Computed values

[hybrid DFT (HSE06)] hexagonal rhenium diboride (remark: not checked against measurements): spin-summed Fermi surface area = 26.3 Å⁻², average Fermi velocity = 10.0 ×10⁵ m/s, electronic density of states at the Fermi energy, N(E_F) = 0.163 states/(eV atom)